Calculated properties

| Formula | Case | Method | Remark | Result |
|---|---|---|---|---|
| a-SiN:H with 20 at.% H (Si44N62H26 model) | reaction Si-H + H2O → Si-OH + H2 of one molecule with one Si-H bond, at one 1.49 Å bond picked for a low transition state, with the attacked Si bonded to 1 H and 3 N, and the leaving H to 1 Si | transition-state theory on r2SCAN+rVV10 | not checked against measurements; the glass is a bond-switching model; no tunnelling or back reaction | decadic logarithm of the kinetic prefactor in s⁻¹ with the zero-point vibrational term at 900 °C 13.1 |
| Si42C10O64 model of amorphous silicon oxycarbide containing 9 at.% carbon and no hydrogen | reaction Si-C + HF → Si-F + H-C of one molecule with one Si-C bond, at one 1.89 Å bond picked as typical, with the attacked Si bonded to 2 O and 2 C, and the leaving C to 4 Si at angles of 84°, 103° and 112° to the bond | transition-state theory on r2SCAN+rVV10 | not checked against measurements; the glass is a bond-switching model; no tunnelling or back reaction | decadic logarithm of the kinetic prefactor in s⁻¹ with the zero-point vibrational term at 900 °C 12.8 |
| amorphous hydrogenated silicon carbonitride (a-SiCN:H) containing 39 at.% hydrogen (Si36N22C28H54 model) | reaction Si-H + HBr → Si-Br + H2 of one molecule with one Si-H bond, at one 1.5 Å bond picked for a low transition state, with the attacked Si bonded to 1 H, 2 N and 1 C, and the leaving H to 1 Si | transition-state theory on r2SCAN+rVV10 | not checked against measurements; the glass is a bond-switching model; no tunnelling or back reaction | decadic logarithm of the kinetic prefactor in s⁻¹ with the zero-point vibrational term at 900 °C 13.0 |
| amorphous SiBCN with 8% H (modelled as Si28B24N54C8H10) | reaction Si-N + NH3 → Si-NH2 + H-N of one molecule with one Si-N bond, at one 1.71 Å bond picked for a low transition state, with the attacked Si bonded to 2 N and 1 C, and the leaving N to 3 Si at angles of 112° and 114° to the bond | transition-state theory on r2SCAN+rVV10 | not checked against measurements; the glass is a bond-switching model; the attacked bond doesn't fully break; no tunnelling or back reaction | decadic logarithm of the kinetic prefactor in s⁻¹ with the zero-point vibrational term at 25 °C 15.2; decadic logarithm of the kinetic prefactor in s⁻¹ with the zero-point vibrational term at 400 °C 14.2; decadic logarithm of the kinetic prefactor in s⁻¹ with the zero-point vibrational term at 900 °C 13.9 |